Calculated properties

We ran PBEsol on IrSbTe(100) [Pca21, No. 29] (film 12.8 angstroms in thickness) and found that its ionization potential is 4.8 eV.